Simulation summary

When Sn substituting for Co at the Σ11 (113)[1$\bar{1}$0] symmetric tilt grain boundary in fluorite CoSi$_{2}$ (1.07 solute atoms per nm²) is calculated with RPBE (remark: not checked against measurements), the most-stable-site segregation energy, bulk CoSi$_{2}$ same-site reference, negative when bound is -0.77 eV.